Computed values

With r2SCAN+rVV10, we obtain for La$_{2}$NF$_{2}$ [#164] a wavelength of the reflectance dip of 560 nm and a reflectivity at the dip of 8 %.

Calculations on ZnSc$_{2}$Ge$_{2}$ [#127] with DFT (r2SCAN) yield a wavelength of the reflectance dip of 740 nm and a reflectivity at the dip of 47 %.

With DFT (r2SCAN), we obtain for MnIrZn2 [Fm-3m] a wavelength of the reflectance dip of 570 nm and a reflectivity at the dip of 53 %.

With DFT (r2SCAN), we obtain for HfSc [#59] a wavelength of the reflectance dip of 670 nm and a reflectivity at the dip of 48 %.

With DFT (r2SCAN), we obtain for In$_{3}$IrMg$_{4}$ [#123] a wavelength of the reflectance dip of 520 nm and a reflectivity at the dip of 71 %.

With DFT (r2SCAN), we obtain for Ga$_{3}$Cu$_{2}$NiZrSc$_{2}$ [#38] a wavelength of the reflectance dip of 400 nm and a reflectivity at the dip of 46 %.

Calculations on RhMoV$_{2}$ [#123] with DFT (r2SCAN) yield a wavelength of the reflectance dip of 440 nm and a reflectivity at the dip of 58 %.

Calculations on La3Cd2As6 [C2/m] with DFT (r2SCAN) yield a wavelength of the reflectance dip of 650 nm and a reflectivity at the dip of 36 %.